Calculated properties

monoclinic KNaH4N2 [#6], under 4.5 GPa pressure | HSE06@PBE | theoretical direct band gap: 3.590 eV
tetragonal ordered InP0.2As0.8 [#119], biaxially strained by +4.5% in the (001) plane | PET-OMat-S+D3(BJ) (machine-learned potential) | atomic volume: 28.9 Å^3/atom